Calculated properties

formula; symmetry; theory; remark; computed band-gap energy [eV]
strontium indium iodide SrIn2I8; C2/m; r2SCAN+rVV10; -; 2.1
barium samarium palladium oxide BaSm2PdO5; P4/mbm; HSE06; 4f levels left out; 4.0
Rb2Ag2MgBr6; C2/m; HSE06; -; 3.2
Al1 As3 Cs1 H5 O12; Cc; HSE06; -; 5.8
C13H12AlCl3N2; P-1; r2SCAN+rVV10; -; 3.2
Cl8 Ge2 K1 Y1; P-1; HSE06; -; 4.5
lutetium yttrium oxide Lu11Y5O24; C2; HSE06; -; 5.5
strontium zirconium titanium oxide Sr4ZrTi3O12; Pmmm; HSE06; -; 3.5
Ca3Y9Al18CrSiO48; P1; r2SCAN+U; -; 0.8
thorium protactinium vanadium oxide ThPaV2O8; I-4; HSE06; -; 2.1
Ti-Ir-Pd-In compound Ti3IrPdIn3; P-6; r²SCAN; -; 0.0
Ba3 Br1 O10 P3; P212121; r²SCAN; -; 5.9